We ran HSE06 on molybdenum replacing titanium in anatase titania [I41/amd] (remark: less sure for a partly filled d or f shell; the host's gap is unsure) and found that its (2+/+) defect level above the top of the valence band is 2.81 eV and its (2+/+) defect level below the bottom of the conduction band is 0.86 eV.

When the complex formed by fluorine replacing oxygen and yttrium replacing zirconium in zircon (ZrSiO4) (lowest-energy configuration for each charge state) is calculated with DD-r2SCAN (remark: not checked against measurements), the (+/0) defect level above the top of the valence band is 0.61 eV, the pressure dependence of the (+1/0) level above EV, d(ET − EV)/dP is -12 meV/GPa and the pressure derivative of the (+1/0) level depth below the conduction-band minimum is 38 meV/GPa.

We ran G₀W₀@r2SCAN + r2SCAN+rVV10 relaxation energies on Cd on Mo's site in 2H-MoSe2 [P63/mmc] (remark: a charge may not be stable; not converged with the cell's size; not checked against measurements) and found that its (+/0) defect level above the top of the valence band is 0.09 eV and its (0/-) defect level above the top of the valence band is 0.24 eV.

We ran r2SCAN on the complex formed by vanadium replacing silicon and a missing carbon atom in 4H-carborundum (h site of C, k site of Si, net magnetization 0 μB in the -1 charge state and 1 μB in the -2 charge state, -1 charge state in a metastable structure) (remark: may be a broken-symmetry spin state; this method missed its lab check) and found that its (-/2-) defect level above the top of the valence band is 1.93 eV and its (-/2-) defect level below the bottom of the conduction band is 0.68 eV.

When Re on Hf's site in HfZrO4 [P-1] (an ordered alloy) is calculated with HSE06 (remark: spin-orbit coupling matters here, and is left out; less sure for a partly filled d or f shell; the host's gap may be too narrow), the (3+/2+) defect level above the top of the valence band is 1.36 eV, the (3+/2+) defect level below the bottom of the conduction band is 4.08 eV, the (2+/+) defect level above the top of the valence band is 1.93 eV, the (2+/+) defect level below the bottom of the conduction band is 3.52 eV, the (+/0) defect level above the top of the valence band is 2.97 eV and the (+/0) defect level below the bottom of the conduction band is 2.48 eV.

We ran HSE06 on bismuth replacing gallium in AlGa3P4 [P-43m] (alloy with an ordered atomic arrangement) (remark: spin-orbit coupling matters here, and is left out) and found that its (2+/+) defect level above the top of the valence band is 0.59 eV, its (2+/+) defect level below the bottom of the conduction band is 1.70 eV, its (+/0) defect level above the top of the valence band is 1.12 eV and its (+/0) defect level below the bottom of the conduction band is 1.17 eV.

When the complex formed by calcium replacing zirconium and germanium replacing zirconium in monoclinic zirconium oxide [P21/c] (lowest-energy configuration for each charge state) is calculated with r2SCAN (remark: the pair may not be bound; its two charges lie on unlike sites or axes; not checked against measurements), the (2-/4-) defect level above the top of the valence band is 3.46 eV, the pressure dependence of the (-2/-4) level above EV, d(ET − EV)/dP is 47 meV/GPa and the pressure derivative of the (-2/-4) level depth below the conduction-band minimum is -46 meV/GPa.

When vanadium (V, which isn't a vacancy) on La's site in hexagonal La2O3 [P-3m1] (net spin 0 μB at charge +2 and 1 μB at charge +1) is calculated with HSE06, the (2+/+) defect level above the top of the valence band is 2.51 eV and the (2+/+) defect level below the bottom of the conduction band is 2.72 eV.

We ran dielectric-dependent range-separated hybrid r2SCAN on CO_Se in free-standing monolayer 1T-PtSe2 (remark: such values missed their lab check) and found that its (+/0) defect level above the top of the valence band is 0.50 eV, its (+/0) defect level below the bottom of the conduction band is 1.98 eV, its vacuum-aligned ε(+1/0) is -5.95 eV, its (0/-) defect level above the top of the valence band is 1.62 eV, its (0/-) defect level below the bottom of the conduction band is 0.86 eV and its vacuum-aligned ε(0/-1) is -4.82 eV.

When Ga on In's site next to interstitial O in bixbyite In2O3 [Ia-3] (in its lowest form at each charge) is calculated with r2SCAN (remark: not checked against measurements), the (+/0) defect level above the top of the valence band is 0.41 eV, the pressure dependence of the (+1/0) level above EV, d(ET − EV)/dP is -10 meV/GPa and the pressure derivative of the (+1/0) level depth below the conduction-band minimum is 44 meV/GPa.

When a single Mo interstitial in amorphous sp² BN (lowest-energy site per supercell, averaged over supercells) is calculated with r2SCAN (remark: not checked against measurements; the glass is a bond-switching model), the (2+/+) defect level above the top of the valence band is 0.73 eV and the (+/0) defect level above the top of the valence band is 1.42 eV.

When iron replacing niobium in rhombohedral LN [R3c] is calculated with DD-RSH-CAM (remark: less sure for a partly filled d or f shell; this method missed its lab check), the (4+/2-) defect level above the top of the valence band is 2.31 eV, the (4+/2-) defect level below the bottom of the conduction band is 3.89 eV, the (2-/3-) defect level above the top of the valence band is 5.11 eV and the (2-/3-) defect level below the bottom of the conduction band is 1.08 eV.

When C on N's site next to Y on Al's site in wurtzite AlN [P63mc] (in its lowest form at each charge) is calculated with r2SCAN (remark: its two charges lie on unlike sites or axes; not checked against measurements), the (3+/0) defect level above the top of the valence band is 0.04 eV, the pressure dependence of the (+3/0) level above EV, d(ET − EV)/dP is -7 meV/GPa and the pressure derivative of the (+3/0) level depth below the conduction-band minimum is 49 meV/GPa.

When bromine replacing antimony in AlGaSb2 [P-4m2] (alloy with an ordered atomic arrangement) is calculated with G₀W₀@r2SCAN + r2SCAN+rVV10 relaxation energies (remark: spin-orbit coupling matters here, and is left out; a charge may not be stable; not converged with the cell's size; not checked against measurements), the (2+/+) defect level above the top of the valence band is 0.88 eV.

We ran r2SCAN+rVV10 on r2SCAN geometries on an extra Ni atom in hydrogenated amorphous silicon, with 10% H (mean over cells' lowest sites) (remark: not checked against measurements; a learned potential made the glass) and found that its (0/-) defect level above the top of the valence band is 1.10 eV.

When the complex formed by tin replacing hafnium and yttrium replacing hafnium in monoclinic hafnium dioxide [P21/c] (lowest-energy configuration for each charge state) is calculated with HSEsol (remark: not checked against measurements), the (0/-) defect level above the top of the valence band is 0.60 eV, the pressure dependence of the (0/-1) level above EV, d(ET − EV)/dP is 1 meV/GPa and the pressure derivative of the (0/-1) level depth below the conduction-band minimum is 10 meV/GPa.